DFT-PBE run on Ag2TaSbO6 (space group No. 148) finished: lattice parameter along the a axis = 5.557 Å, c = 13.84 Å, ρ = 8.271 g/cm3, nearest-neighbor distance averaged over all atoms = 2.089 Å, shortest Sb–neighbor distance in the first coordination shell = 2.011 Å, longest Sb bond length in the first coordination shell = 2.011 Å
DFT-PBEsol run on BaMgTi2O6 (space group R3m) finished: average electron effective mass = 1.46 m0
LAK run on scandium aluminum nitride (Sc2AlN3) (space group No. 71) finished: orientationally averaged effective hole mass (harmonic average) = 0.429 m0
EAM (force field) run on intermetallic Co5Ni (space group No. 10), (001) in-plane biaxial strain of +0.75% finished: V/N = 11.7 Å³/atom
DFT-PBE run on beryllium zinc selenide (BeZnSe2) (space group No. 156), under +3% shear between [0001] and [11-20] finished: total energy per atom referenced to zero strain = 1.733 meV/atom, shear component of the stress tensor = 0.907 GPa
HSEsol run on ordered Hg0.5Zn0.5Br2, 2D sheet finished: ionisation energy = 7.58 eV
DFT-PBEsol run on AgInFe2Te4 (space group I-42m), +1.5% biaxial strain in the (001) plane finished: V/N = 29.0 Å³/atom
DFT (r2SCAN) run on intermetallic RhCoAl2 (space group No. 123) finished: heat of formation = -0.87 eV atom⁻¹
DFT-PBEsol run on barium iron vanadium oxide (Ba2FeVO6) (space group No. 25) finished: lattice parameter along the a axis = 3.878 Å, unit-cell edge length b = 8.051 Å, c = 3.983 Å, ρ = 6.376 g/cm3, nearest-neighbor distance averaged over all atoms = 2.042 Å, shortest V–neighbor distance in the first coordination shell = 1.718 Å
DFT-PBEsol run on intermetallic PtCu5Sn6 (space group No. 12), (001) in-plane biaxial strain of +3% finished: longest Sn bond length in the first coordination shell = 2.820 Å, lattice strain Δd/d0 of the (001) planes = -2.526 %
DFT-PBEsol run on SrPd2Sb2 (space group P4/nmm) (remark: doubtful: it includes the strain energy of another functional's geometry) finished: heat of formation = -0.79 eV atom⁻¹
PET-OMat-S (machine-learned potential) run on SnSi7C8 (space group P3m1) finished: heat of formation = -0.05 eV atom⁻¹